First-principles data

Fe2MnF8 in No. 121 by r²SCAN+U => shear modulus G 35.2 GPa, modulus of elasticity in tension 95.3 GPa, Poisson's ratio 0.35, calculated density 4.23 g/cm³, bulk modulus B 104 GPa, A^U 0.26
tantalum dioxide in No. 88 by r2SCAN => shear modulus G 102 GPa, modulus of elasticity in tension 272 GPa, Poisson's ratio 0.33, calculated density 10.1 g/cm³, bulk modulus B 263 GPa, A^U 0.59 [experiment: TaO2 (tetragonal, rutile-related): density = 10.4 g/cm³]
Zn3PdY3Si2 in No. 189 by r2SCAN => shear modulus G 49.2 GPa, modulus of elasticity in tension 125 GPa, Poisson's ratio 0.27, calculated density 6.02 g/cm³, bulk modulus B 88.6 GPa, A^U 1.7
DyKP4O12 in No. 15 by r2SCAN => shear modulus G 33.0 GPa, modulus of elasticity in tension 77.1 GPa, Poisson's ratio 0.17, calculated density 3.67 g/cm³, bulk modulus B 37.3 GPa, A^U 0.52